- Hf3ZrC4 in Pm-3m, No. 221: r2SCAN meta-GGA B0 242 GPa
- CdAs2 (cadmium diarsenide) in Pna2_1, No. 33: r2SCAN+rVV10 B0 53 GPa
- KBaPS4 in Pnma, No. 62: r2SCAN meta-GGA B0 19 GPa
- ZrGa in Cmcm, No. 63: r2SCAN meta-GGA B0 122 GPa
- Ba5Ga4Se10 in Fmm2, No. 42: r2SCAN meta-GGA B0 34 GPa
- Cs3Tb2Br9 in R-3c, No. 167: r2SCAN+rVV10 B0 16 GPa
- stannite-type Cu2HgSiTe4: r2SCAN meta-GGA B0 54 GPa
- NdB in R-3m, No. 166: r2SCAN+D4 B0 64 GPa
- Fe13Pb3 in Pm-3m, No. 221: r2SCAN meta-GGA B0 125 GPa
- Ti47In16Sb in Cm, No. 8: r2SCAN meta-GGA B0 99 GPa
- Ti3TaIn2 in Cmmm: r2SCAN+rVV10 B0 122 GPa
- Dy2Ir2Be in C2/c, No. 15: r2SCAN meta-GGA B0 127 GPa